DFT results

The (0001) surface of NbC (P63/mmc) (11.1 Å film) was studied in RPBE, where its density of states within about 0.2 eV of the Fermi level equals 0.621 states/eV per atom.

Within revPBE, a (111)-oriented surface of L12 Ni3Fe (Pm-3m) (10.2 Å thick film) is found to have a density of states within about 0.2 eV of the Fermi level of 0.846 states/eV per atom, a spin polarisation near the Fermi level of -64.36 % and a largest spin moment on one atom of 3.000 μB.

Within DFT-r2SCAN, the (010) surface of HfTiC (Cmmm) (3.8 Å film) is found to have a density of states within about 0.2 eV of the Fermi level of 1.104 states/eV per atom.

A (010)-oriented surface of HfWO4 (Cmmm) (10.4 Å thick film) was studied in DFT-r2SCAN, where its density of states within about 0.2 eV of the Fermi level equals 0.563 states/eV per atom.

CsCl-type RuSi (Pm-3m) was studied in DFT-PBE (remark: doubtful), where its density of states within about 0.2 eV of the Fermi level equals 0.140 states/eV per atom.

Within DFT (LDA), a (11-20)-oriented surface of AgCu (P3m1) (5.5 Å thick film) is found to have a density of states within about 0.2 eV of the Fermi level of 0.359 states/eV per atom.

Within DFT-PBEsol, the (001) surface of Hf2TiC3 (Immm) (9.6 Å film) is found to have a density of states within about 0.2 eV of the Fermi level of 0.257 states/eV per atom.

A (110)-oriented surface of PtPdZn2 (Pmmm) (8.7 Å thick film) was studied in DFT-PBEsol, where its density of states within about 0.2 eV of the Fermi level equals 0.314 states/eV per atom.

Within DFT (LDA), a 2D form of TiMoS4 (Cm) (layer count 1) is found to have a density of states within about 0.2 eV of the Fermi level of 0.561 states/eV per atom.

Within optB88-vdW, a 2D form of ReSSe (P-3m1) (N = 2 layers) is found to have a density of states within about 0.2 eV of the Fermi level of 0.664 states/eV per atom.

A (0001) slab of Bi (thickness ~8 Å, Sn replacing the outermost Bi atoms) was studied in PBE+SOC, where its density of states within about 0.2 eV of the Fermi level equals 0.775 states/eV per atom.

The (100) surface of PtNiGe2 (Pmn21) (5.5 Å film) was studied in DFT-PBE, where its density of states within about 0.2 eV of the Fermi level equals 0.591 states/eV per atom.